DFT results

Task: estimate the r2SCAN+rVV10 shifted to the HSE06 gap result for AlAuSe2 [I-42m].
Answer: long-wavelength index of refraction 2.62, high-frequency dielectric constant 6.84, n at 589 nm 2.83, Δn(λ → ∞) 0.059, Δn at 589 nm 0.001 and reciprocal dispersive power 8.8

Q: What does r2SCAN+rVV10 give for ZnH6S4O16 [P21/c]?
A: The bulk modulus B_0 is 25 GPa.

Q: What does DFT (r2SCAN) give for TiGa2O5 [P21]?
A: The electron m* (∥ b) is 2.1 m0, the electron mass 12° off the [101] direction is 3.0 m0 and the electron mass 8° off the [10−1] direction is 4.1 m0.

Task: estimate the r2SCAN+rVV10 result for CdS [R3m].
Answer: shear elastic modulus 15.9 GPa, elastic modulus (E) 44.1 GPa, Poisson ratio 0.38, volumetric mass density 4.79 g cm⁻³, hydrostatic bulk modulus 63.0 GPa and elastic anisotropy (universal index) 0.53
When CdS (P63mc) is measured, the density is 4.87 g/cm³. When CdS (hexagonal, P63mc) is measured, the shear modulus is 15 GPa (polycrystal, 293 K), the Young's modulus is 42 GPa (polycrystal, 293 K), the Poisson's ratio is 0.38 (polycrystal, 293 K) and the bulk modulus is 61.4 GPa (single crystal, 293 K, Reuss value from single-crystal elastic constants).

Task: estimate the DFT (r2SCAN) result for HfTiMn2 [P4/mmm].
Answer: average imaginary part of the interband relative permittivity (800–2500 nm) 16

Q: What does r2SCAN+rVV10 give for Cs2KPuCl6 [P21/c]?
A: The net magnetization is 0.00 Bohr magnetons per atom.

Q: What does r2SCAN+U give for Cr2ZnCuBa2F14 [C2/c]?
A: The μ_0M_s is 0.22 T.

Task: estimate the DFT (r2SCAN) result for Al3NiMg2 [P63/mmc].
Answer: Al-site field-gradient asymmetry parameter 0.36, absolute value of the nuclear quadrupole coupling constant of aluminum 5.21 MHz and highest Al NQR frequency 1.52 MHz

Q: What does DFT (r2SCAN) give for Fe4YSi6 [I-42m]?
A: The yttrium 4d density of states at the Fermi energy per eV per yttrium atom is 0.016, the iron 3d density of states at the Fermi energy per eV per iron atom is 0.069 and the silicon 3p density of states at the Fermi energy per eV per silicon atom is 0.012.

Q: What does DFT (r2SCAN) give for FrNbO3 [P-1]?
A: The ΔH_f is -2.69 eV atom⁻¹.

Q: What does r2SCAN+rVV10 give for TlCs6As3 [P21/m]?
A: The n(Cs 5p) per atom summed over filled states is 5.9, the cesium 5p band centre (filled states only, valence band top at zero) is -9.75 eV, the n(Tl 6s) per atom summed over filled states is 1.3, the thallium 6s band centre (filled states only, valence band top at zero) is -6.19 eV, the n(Tl 6p) per atom summed over filled states is 1.9 and the n(As 4s) per atom summed over filled states is 1.7.

Q: What does DFT (r2SCAN) give for Ga4PtLa [Cmcm]?
A: The average QTAIM charge of La is 1.44 e, the average QTAIM charge of Pt is -1.50 e and the average QTAIM charge of Ga is 0.02 e.

Q: What does r2SCAN+rVV10 give for Pu3PbK3S8 [R-3m]?
A: The lead 6s density of states at the Fermi energy per eV per lead atom is 0.014, the lead 6p density of states at the Fermi energy per eV per lead atom is 0.024, the plutonium 6d density of states at the Fermi energy per eV per plutonium atom is 0.066, the plutonium 5f density of states at the Fermi energy per eV per plutonium atom is 3.64 and the sulfur 3p density of states at the Fermi energy per eV per sulfur atom is 0.059.

Task: estimate the r2SCAN+rVV10 result for Cs6Si2OS6 [P21/c].
Answer: energy above the convex hull 0.0 meV/atom, cohesive energy 3.97 eV atom⁻¹ and volumetric mass density 3.68 g cm⁻³

Task: estimate the DFT (r2SCAN) result for In2Ir3La5 [I213].
Answer: CIELAB lightness L* 73, CIE a* -1, colour coordinate b* -4 and CIELAB chroma 4

Task: estimate the hybrid DFT (HSE06) result for C7H5N (benzonitrile) [Pc].
Answer: calculated minimum direct band gap 4.59 eV and calculated band gap including spin-orbit coupling 4.45 eV